First-principles data

r2SCAN gives tetragonal Ga$_3$Pt$_4$MgSr$_2$ (P$\bar{4}$m2) an electronic DOS at the Fermi energy of 0.44 per eV per atom.
r2SCAN gives orthorhombic Mo$_{14}$VTa (Cmmm) an ε″ (interband, 3 eV) of 23 and an ε″ (interband, 5 eV) of 19.
r2SCAN gives rhombohedral V$_6$Ta$_7$ (R$\bar{3}$m) a bare intraband plasma frequency ħω_p of 2.51 eV, a minimum unscreened plasma energy over polarizations of 2.14 eV, a lowest plasmon energy of 21.52 eV, a solar absorptance α$_s$ (opaque) of 38 %, a visible transmittance T$_{vis}$ at a film thickness of 10 nm of 13 % and a hyperbolic spectral bandwidth Δ(ħω) of 0.00 eV.
r2SCAN+rVV10 gives triclinic C$_{13}$H$_{11}$CuN$_3$O$_6$ (P$\bar{1}$) an enthalpy of formation of -0.33 eV atom⁻¹.
r2SCAN+rVV10 predicts that monoclinic C$_9$H$_{20}$Cl$_4$N$_4$O$_2$Si (P2$_1$) has a cell volume per atom of 10.2 Å³ per atom.
r2SCAN predicts that monoclinic CuNi$_4$Sb (C2/m) has a cell volume per atom of 12.0 Å³ per atom.
r2SCAN+rVV10 predicts that monoclinic IrY$_4$Cl$_5$ (C2/m) has a ρλ product along the least favorable axis of 187 ×10⁻¹⁶ Ω m² and a transport spin polarization P$_t$ of -3 %.
r2SCAN gives tetragonal Au$_2$PdFe (P4/mmm) a R at λ = 450 nm of 61 %, a R at λ = 550 nm of 59 %, a R at λ = 633 nm of 61 % and a R at λ = 650 nm of 61 %.
r2SCAN+rVV10 shifted to the HSE06 gap predicts that monoclinic CrCsP$_2$Se$_6$S (C2) has a n(589 nm, E ⊥ ab) of 2.53, a refractive index along the b axis at 589 nm of 2.76 and a refractive index at 589 nm for light polarized along a of 2.85.
r2SCAN predicts that orthorhombic Ti$_2$Y$_2$LiO$_5$S$_2$ (Immm) has a S 3p orbital occupancy per atom of 4.8 and an occupied S 3p band centre relative to E$_F$ of -4.01 eV.
r2SCAN+rVV10 gives triclinic C$_6$H$_6$CdINO$_3$ (P$\bar{1}$) a formation energy relative to the convex hull of 163 meV per atom, a cohesive energy E$_c$ of 4.73 eV atom⁻¹, a ρ of 2.78 g cm⁻³ and a formation energy with SOC of -0.479 eV atom⁻¹.
r2SCAN gives cubic IrCoHf$_2$ (Fm$\bar{3}$m) a bare intraband plasma frequency ħω_p of 3.14 eV, a lowest plasmon energy of 16.14 eV, a solar absorptance α$_s$ (opaque) of 49 %, a visible transmittance T$_{vis}$ at a film thickness of 10 nm of 24 % and an avg. Im ε$_{inter}$ for λ from 800 to 2500 nm of 25.
r2SCAN predicts that Ca2Ni2Sn3 (C2/m) has a calculated energy gap including spin-orbit interaction of 0.00 eV.
r2SCAN gives monoclinic Ni$_3$Ca$_2$Sr$_2$C$_5$ (C2/m) a C11 of 131 GPa, a C12 of 32.1 GPa, a C13 of 85.9 GPa, a C22 of 159 GPa, a C23 of 44.0 GPa and a C33 of 116 GPa.
HSE06 predicts that rhombohedral NbLiTeO$_6$ (R3) has a calculated E$_g$ (direct) of 4.26 eV, a calculated energy gap including spin-orbit interaction of 3.94 eV and a calculated direct band gap with SOC of 4.26 eV.
r2SCAN+rVV10 gives monoclinic GaN$_2$H$_6$Cl$_3$ (C2/m) an average net Bader charge per Ga atom of 1.77 e, an average net Bader charge per N atom of -1.20 e, an average net Bader charge per H atom of 0.46 e and an average net Bader charge per Cl atom of -0.70 e.
r2SCAN+rVV10 predicts that monoclinic Pt$_5$RhBa$_{12}$ (C2/m) has a C11 of 36.9 GPa, a C12 of 12.9 GPa, a C13 of 8.5 GPa, a C22 of 36.8 GPa, a C23 of 8.4 GPa and a C33 of 16.9 GPa.
r2SCAN predicts that the 151Eu Mössbauer parameters of orthorhombic Ho$_2$EuS$_4$ (Pnma) has a Eu IS vs. EuF$_3$ of -12.6 mm/s, a Eu quadrupole coupling constant of -2.33 mm/s, an electric field gradient (EFG) V$_{zz}$ at europium nuclei of -1.85 ×10²¹ V/m² and a Eu quadrupolar asymmetry parameter η$_Q$ of 0.33.
r2SCAN predicts that tetragonal GaZn$_2$Sc$_2$ (P4/mbm) has an ε″ (interband, 3 eV) of 9.9 and an ε″ (interband, 5 eV) of 9.3.
r2SCAN gives KZnSeF (P63mc) an electric field gradient (EFG) V$_{zz}$ at potassium nuclei of 0.85 ×10²¹ V/m², a K quadrupolar asymmetry parameter η$_Q$ of 0.00, an abs(C$_Q$) for K of 1.24 MHz, a highest-frequency K NQR line of 0.619 MHz, an electric field gradient (EFG) V$_{zz}$ at zinc nuclei of 0.39 ×10²¹ V/m² and a Zn quadrupolar asymmetry parameter η$_Q$ of 0.00.
r2SCAN gives tetragonal InPd$_7$As$_2$Te$_2$ (I4/mmm) a free-carrier plasma frequency of 4.79 eV, a Fermi velocity v$_F$ (rms) of 7.81 ×10⁵ m/s, a resistivity–mean free path product (ρλ) of 17.9 ×10⁻¹⁶ Ω m², a lowest free-carrier plasma energy of 2.00 eV, a maximum plasma frequency of 5.70 eV and a ρ$_{0λ}$ along the best axis of 13.3 ×10⁻¹⁶ Ω m².
r2SCAN predicts that RuRh5Pt2 (I4/mmm) has a Ru 4d orbital occupancy per atom of 7.1, an occupied Ru 4d band centre relative to E$_F$ of -3.21 eV, a Rh 4d orbital occupancy per atom of 8.1, an occupied Rh 4d band centre relative to E$_F$ of -3.14 eV, a Pt 5d orbital occupancy per atom of 8.9 and an occupied Pt 5d band centre relative to E$_F$ of -3.75 eV.
r2SCAN+SOC gives tetragonal lanthanum niobate (LaNbO$_4$) (I4$_1$/amd) a spin-splitting energy ΔE (VB) of 0.00 meV, a valence-band spin-splitting constant of 0.00 eV Å, a conduction-band spin splitting Δ$_c$ of 0.00 meV and a spin-splitting strength α in the conduction band of 0.00 eV Å.
r2SCAN+rVV10 shifted to the HSE06 gap predicts that orthorhombic UAuCsS$_3$ (Cmcm) has a refractive index at 589 nm for light polarized along a of 2.63, a refractive index along the b axis at 589 nm of 2.26 and a n (E ∥ c, λ = 589 nm) of 2.81.